DFT results

formula; space group; case; functional; remark; result; expt.
Cu₂SiO₄; I4₁/amd; -; MACE-MPA-0 (machine-learned potential); doubtful: it relaxed to a cell whose proportions differ from the given one's by over 8%; formation energy -1.5 eV/atom; -
L10 PtPd; P4/mmm; -; MACE-MPA-0 (machine-learned potential); without LO-TO splitting; highest Γ-point phonon frequency 190 1/cm; -
antifluorite Mg2Ge; Fm-3m; -; PBEsol+SOC; doubtful: the gap is so narrow that the bands may be crossed or inverted; calculated minimum direct energy gap 0.972 eV; smallest direct gap = 1.6 eV (fluorite, Γ15 to Γ1 transition, from optical spectra)
Al₂BiLaO₆; R32; +2% biaxial strain parallel to (0001); MACE-MPA-0 (machine-learned potential); -; "E(ε) − E(0) 10.95 meV atom⁻¹; avg. in-plane stress (+ = tension) 7.593 GPa"; -
Sn₂Ge₂SeSTe₂; Pm; ε_biax = +3% in the (001) plane, all other strains zero; LDA; doubtful; E(ε) − E(0) 11.80 meV atom⁻¹; -
CsCl-type LaZn; Pm-3m; -3% biaxial strain in the (111) plane; LDA; without LO-TO splitting; highest Γ-point phonon frequency 138 1/cm; -
PtIrCoRuSi₈; Pmm2; -; PBEsol; -; density of states within about 0.4 eV of the Fermi energy 0.321 states/eV per atom; -
ZnMgO₂; Cmmm; -; PBE; -; V/N 13 Å³ per atom; -
Sb₂PCl; P3m1; -; LAK; doubtful; density of states within about 0.4 eV of the Fermi energy 0.327 states/eV per atom; -
Mo₃W₅; P2; pressurized to 12 GPa; r2SCAN; -; V/N 15 Å³ per atom; -
CsCl-type RhY; -; -; r2SCAN; -; calculated band gap Eg 0.0 eV; -
SiGe; P6₃mc; in the SiSn lattice; PBEsol; -; "c44 33.73 GPa; Voigt-Reuss-Hill Poisson ratio ν_VRH -0.079; longitudinal wave velocity of the polycrystalline aggregate 4.820 km s⁻¹; aggregate shear-wave velocity VS 3.531 km s⁻¹; elastic Debye temperature θD 378.4 K"; -